First-principles data

Calculations on the gas-phase reaction Hf(SMe)4 → Hf(SMe)3 + SMe with CCSD(T)//PBE0-D3(BJ) (remark: not checked against measurements) yield a bond dissociation enthalpy at 298 K of 383.2 kJ/mol. Calculations on the gas-phase reaction Ir(allyl)(C2H4)2 → Ir(C2H4)2 + allyl with CCSD(T)//PBE0-D3(BJ) (remark: not checked against measurements; the program warned about an electronic state) yield a bond dissociation enthalpy at 298 K of 281.6 kJ/mol. With ωB97M-V//PBE0-D3(BJ) in PySCF, we obtain for the gas-phase reaction SeCl(NHtBu) → SeCl + NHtBu (remark: not checked against measurements) a bond dissociation enthalpy at 298 K of 249.6 kJ/mol. With ωB97M(2)//PBE0-D3(BJ), we obtain for the gas-phase reaction MoF4(OH) → MoF4 + OH (remark: not checked against measurements) a bond dissociation enthalpy at 298 K of 339.7 kJ/mol. Calculations on the gas-phase reaction PtMe2(tmeda) → PtMe2 + tmeda (tmeda: tetramethylethylenediamine) with PBE0-D3(BJ) (remark: not checked against measurements) yield a bond dissociation enthalpy at 298 K of 204.2 kJ/mol and a ΔS_rxn at 298 K and 1 bar of 211 J/(mol K). Calculations on the gas-phase reaction SnH3(OH) → SnH3 + OH with CCSD(T)//PBE0-D3(BJ) (remark: not checked against measurements) yield a bond dissociation enthalpy at 298 K of 378.8 kJ/mol. With CCSD(T)//PBE0-D3(BJ), we obtain for the gas-phase reaction Ge(Me-amd)2 → Ge(Me-amd) + Me-amd (Me-amd: N,N'-dimethylacetamidinato) (remark: not checked against measurements; the program warned about an electronic state) a bond dissociation enthalpy at 298 K of 314.7 kJ/mol. Calculations on the gas-phase reaction Ta(SiH3)Cl4 → Ta(SiH3)Cl3 + Cl with CCSD(T)//PBE0-D3(BJ) yield a bond dissociation enthalpy at 298 K of 372.5 kJ/mol. Calculations on the gas-phase reaction TeMe(OMe) → TeMe + OMe with PBE0-D3(BJ) (remark: not checked against measurements; spin-orbit coupling is treated only roughly) yield a bond dissociation enthalpy at 298 K of 194.2 kJ/mol and a ΔS_rxn at 298 K and 1 bar of 146 J/(mol K). Calculations on the gas-phase reaction ZrCp2Cl2 → ZrCpCl2 + Cp with ωB97M(2)//PBE0-D3(BJ) (remark: not checked against measurements) yield a bond dissociation enthalpy at 298 K of 384.2 kJ/mol. Calculations on the gas-phase reaction AlCl2(NHEt) → AlCl2 + NHEt with PBE0-D3(BJ) (remark: not checked against measurements) yield a bond dissociation enthalpy at 298 K of 395.7 kJ/mol and a ΔS_rxn at 298 K and 1 bar of 174 J/(mol K). With ωB97M(2)//PBE0-D3(BJ), we obtain for the gas-phase reaction MgBr → Mg + Br (remark: not checked against measurements) a bond dissociation enthalpy at 298 K of 255.4 kJ/mol. Calculations on the gas-phase reaction Zn(acac)2(NHMe2) → Zn(acac)2 + HNMe2 (acac: acetylacetonato) with r2SCAN-D4//PBE0-D3(BJ) (remark: not checked against measurements) yield a bond dissociation enthalpy at 298 K of 53.2 kJ/mol. With ωB97M(2)//PBE0-D3(BJ), we obtain for the gas-phase reaction ScCl2(OiPr) → ScCl2 + OiPr (remark: not checked against measurements) a bond dissociation enthalpy at 298 K of 501.2 kJ/mol. Calculations on the gas-phase reaction CuCp(py) → CuCp + pyridine (py: pyridine) with CCSD(T)//PBE0-D3(BJ) yield a bond dissociation enthalpy at 298 K of 176.4 kJ/mol. Calculations on the gas-phase reaction GeCl4(SMe2) → GeCl4 + Me2S with CCSD(T)//PBE0-D3(BJ) (remark: not checked against measurements; a ligand is only loosely held) yield a bond dissociation enthalpy at 298 K of 12.3 kJ/mol. With r2SCAN-D4//PBE0-D3(BJ), we obtain for the gas-phase reaction Zn(NiPr2)2 → Zn(NiPr2) + NiPr2 (remark: not checked against measurements) a bond dissociation enthalpy at 298 K of 286.7 kJ/mol. Calculations on the gas-phase reaction SiMe → Si + Me with r2SCAN-D4//PBE0-D3(BJ) yield a bond dissociation enthalpy at 298 K of 279.9 kJ/mol. Calculations on the gas-phase reaction SiCp(OMe)3 → SiCp(OMe)2 + OMe with ωB97M(2)//PBE0-D3(BJ) (remark: not checked against measurements) yield a bond dissociation enthalpy at 298 K of 509.8 kJ/mol. With ωB97M-V//PBE0-D3(BJ), we obtain for the gas-phase reaction MoO2(tBu-amd)2 → MoO2(tBu-amd) + tBu-amd (tBu-amd: N,N'-di-tert-butylacetamidinato) (remark: not checked against measurements) a bond dissociation enthalpy at 298 K of 246.2 kJ/mol, a reaction free energy at 298 K and 1 bar of 170 kJ/mol, a reaction free energy at 500 K and 1 bar of 117 kJ/mol and a reaction free energy at 700 K and 1 bar of 65 kJ/mol. With CCSD(T)//PBE0-D3(BJ), we obtain for the gas-phase reaction ZnH(SiH3) → ZnH + SiH3 a bond dissociation enthalpy at 298 K of 294.5 kJ/mol. With PBE0-D3(BJ), we obtain for the gas-phase reaction Pd(guan)2 → Pd(guan) + guan (guan: N,N'-diisopropyl-2-dimethylamidoguanidinato) (remark: not checked against measurements) a bond dissociation enthalpy at 298 K of 330.5 kJ/mol and a ΔS_rxn at 298 K and 1 bar of 251 J/(mol K). Calculations on the gas-phase reaction GeEtCl3 → GeEtCl2 + Cl with PBE0-D3(BJ) yield a bond dissociation enthalpy at 298 K of 385.7 kJ/mol and a ΔS_rxn at 298 K and 1 bar of 140 J/(mol K). Calculations on the gas-phase reaction Y(Me-amd)3 → Y(Me-amd)2 + Me-amd (Me-amd: N,N'-dimethylacetamidinato) with PBE0-D3(BJ) (remark: not checked against measurements) yield a bond dissociation enthalpy at 298 K of 455.4 kJ/mol and a ΔS_rxn at 298 K and 1 bar of 191 J/(mol K).